a vacuum-separated HfO2 (100) slab containing 6 cation planes and constructed from the nonpolar orthorhombic structure (space group Pbcn) (indexed with a = 4.9 Å, b = 5.7 Å, c = 5.2 Å, clean slab biaxially strained by -3%) was studied in r2SCAN+rVV10 (remark: not checked against measurements; the film left that phase as it relaxed, and what it became depends on the search), where its average bond distance in metal layer 1 counting inward from the surface (mean of top and bottom) equals 2.075 Å, its average bond distance in metal layer 2 counting inward from the surface (mean of top and bottom) equals 2.122 Å and its average bond distance in metal layer 3 counting inward from the surface (mean of top and bottom) equals 2.128 Å.

a vacuum-separated ZrO2 (110) slab containing 3 cation planes and constructed from the nonpolar orthorhombic structure (space group Pbcn) (indices defined for lattice constants 5.0, 5.6, 5.2 Å, nothing adsorbed) was studied in r2SCAN+rVV10 (remark: not checked against measurements; the Pbcn crystal isn't quite a minimum; it may have no barrier to the lower form; only metastable), where its average bond distance in metal layer 1 counting inward from the surface (mean of top and bottom) equals 2.092 Å and its average bond distance in metal layer 2 counting inward from the surface (mean of top and bottom) equals 2.125 Å.

Within r2SCAN+rVV10, a free-standing (101) film of 4 cation layers cut from polar orthorhombic (Pca21) Hf0.5Zr0.5O2 (polar axis c, Hf and Zr in alternate planes, with 3 H2O taken up on each face and 1 × (H⁺ taken off on the positive face and H⁺ added on the negative face) per 37 Å² cell) (remark: not checked against measurements) is found to have a mean cation–anion bond length in cation layer 1 (numbered from the positively polarized face) of 2.100 Å, a mean cation–anion bond length in cation layer 2 (numbered from the positively polarized face) of 2.162 Å, a mean cation–anion bond length in cation layer 3 (numbered from the positively polarized face) of 2.143 Å and a mean cation–anion bond length in cation layer 4 (numbered from the positively polarized face) of 2.140 Å.